Computed values

Au₂InGa₂, (0001) slab, approximately 13 Å thick, indexed in the unit cell of the ordered structure by DFT (PBEsol) → mean density of states in a window of roughly ±0.2 eV centred on E_F 0.354 states/eV per atom
orthorhombic ordered Ge₀.₅Si₀.₅O₂(110) surface (C222₁), 15.2-Å-thick slab by optB88-vdW → ionisation energy 8.40 eV